Calculated properties

P on Si's site with added H near the interface of SiO2 on Si0.75Ge0.25(001) strained to Si, 3.5 Å into the Si0.75Ge0.25 from interface 1 | TASK (remark: one site in one model; shallow levels aren't counted; the passivant doesn't stay bonded at the defect) | thermodynamically stable charge state for all Fermi levels in the Si0.75Ge0.25 gap 0.00 e
B on Si's site with added H near the interface of pseudomorphic Si0.75Ge0.25 on Si(001), 0.7 Å from interface 1 on the Si0.75Ge0.25 side | r²SCAN (remark: one site in one model; shallow levels aren't counted) | thermodynamically stable charge state for all Fermi levels in the Si0.75Ge0.25 gap 0.00 e